First-principles data

Calculations on a PtInAl(110) slab in #216 (t_film = 8.8 Å) with DFT (PBE) (remark: doubtful) yield a density of states within about 0.2 eV of the Fermi energy of 0.439 states/eV per atom.
With r2SCAN+rVV10, we obtain for the (001) surface of Pd4Se in P-421c (8.5 Å film) a density of states within about 0.2 eV of the Fermi energy of 0.696 states/eV per atom.